Simulation summary

compound	symmetry	system	theory	remark	result
molybdenum	Im-3m, #229	freestanding nanowire (growth direction [100], diameter 1.95 nm), 60 atoms per repeat, 300 K, current along the wire	PBEsol on rescaled r2SCAN geometries	not checked against measurements	ballistic conductance (Fermi level shifted by -0.2 eV) 34.8 G₀; ballistic conductance (Fermi level shifted by -0.1 eV) 36.0 G₀; ballistic conductance (Fermi level shifted by +0.1 eV) 32.5 G₀; ballistic conductance (Fermi level shifted by +0.2 eV) 37.5 G₀
aqueous cleavage of the Si-C bond of SiF3-CH2Cl (a cluster model of a low-k film, as made or after a plasma) by HF2⁻	-	3 further explicit waters, etchant at 1 mol/L, associative path	ωB97M-V/C-PCM//B3LYP-D4	this method missed its lab check	Gibbs energy of the reactant complex relative to the separated reactants (25 °C) 33.4 kJ/mol; Gibbs energy of the first intermediate relative to the separated reactants (adduct, 25 °C) -13.4 kJ/mol; Gibbs energy of the second transition state relative to the separated reactants (Si-F forms and H transfer, 25 °C) 4.5 kJ/mol; Gibbs energy of the second intermediate relative to the separated reactants (adduct, 25 °C) -2.3 kJ/mol; Gibbs energy of the third transition state relative to the separated reactants (Si-C breaks and 2 H transfers, 25 °C) 72.3 kJ/mol; Gibbs energy of the product complex relative to the separated reactants (25 °C) -148.8 kJ/mol
bare Rh(111) surface	-	ordered monolayer of the sulfonic acid C4H10O3S (R-SO3H → RSO3* + ½ H2, R = butyl), 3.22 molecules per nm², 1 per cell	rev-vdW-DF2	-	number of gauche bonds in the tails 0 per cell; mean number of bonds to the surface 3 per molecule; mean bond length from the molecule's O to the surface's Rh 2.21 Å
(101) surface of α-cristobalite SiO2 with 4.9 Q³ silanols/nm²	-	band of the antisymmetric C-H stretch of CH3 bonded to Si (6 modes per cell) at the reacting site before the step O-SiMe3* + MoO2Cl2 → O-MoO2Cl* + SiMe3Cl (earlier: SiMe3(NMe2) binds at O-H and loses NMe2 as HNMe2), 1.6 nm² cell	r2SCAN+rVV10	-	mean length of the stretching bonds 1.095 Å; Cartesian force constant between the bond's two atoms (along the bond) 30.0 eV/Å²
amorphous In-Ga oxide (In:Ga = 3:1)	-	O atom (neighbours In at 2.05 Å (which has 5 O), In at 2.11 Å (6 O), In at 2.12 Å (5 O)), defect-free, quenched sample 8, 1 eV broadening, energy scale calibrated to ZnO's measured peak	r2SCAN with half a core hole	not checked against measurements; a learned potential made the glass	peak cross-section of the O K-edge absorption (1st of 5 peaks) 1.15 Mb; peak cross-section of the O K-edge absorption (2nd of 5 peaks) 1.11 Mb; peak cross-section of the O K-edge absorption (3rd of 5 peaks) 0.66 Mb; peak cross-section of the O K-edge absorption (4th of 5 peaks) 0.64 Mb; peak cross-section of the O K-edge absorption (5th of 5 peaks) 0.57 Mb
unsupported (001) nanosheet comprising 6 cationic layers of orthorhombic Pca21-ZrO2	-	polar axis c, 1×2 cell, with 2 × (OH⁻ added on the positive face and H⁺ added on the negative face), doped with 1 Al for Zr and 1 F for O per 53 Å² cell, dopants in the middle layers	LDA on r2SCAN+rVV10 geometries	not checked against measurements; includes a rearrangement of a face; sensitive to the arrangement of H; its sign can depend on which middle layer the dopants took	change on doping in the vacuum-level step (polarization's positive face minus polarization's negative face) -1.43 eV
monoclinic ZrO2	P21/c	Cl on O's site next to Ta on Zr's site, charge -2, on the O site with 3 Zr at 2.05 to 2.16 Å, atom: Cl with 3 Zr at 2.44 to 3.31 Å, 1 Ta at 2.46 Å and 8 O at 2.66 to 3.13 Å, part of the defect	r2SCAN ΔSCF	such values missed their lab check, which had only other elements	core-level Cl 2p binding-energy shift (relative to Cl on O's site at charge +1) -0.89 eV; initial-state part of the Cl 2p shift (relative to Cl on O's site at charge +1) -0.77 eV; final-state (screening) part of the Cl 2p shift (relative to Cl on O's site at charge +1) -0.12 eV
a-GaZnO (Ga:Zn = 2:1)	-	O atom (bonded to 1 Ga and 2 Zn; 3.04 Å from the defect) at an O vacancy (charge 0; the missing O was bonded to 2 Ga and 1 Zn; nearest metals Zn at 1.6 Å, Ga at 1.7 Å, Ga at 2.4 Å, Ga at 3.1 Å and Ga at 3.2 Å)	r2SCAN	not checked against measurements; a learned potential made the glass; with the core hole its sign may differ	initial-state O 1s binding-energy shift (relative to its element's mean in the defect-free film) -0.49 eV; initial-state O 1s binding-energy shift (relative to the same atom without the defect) -0.15 eV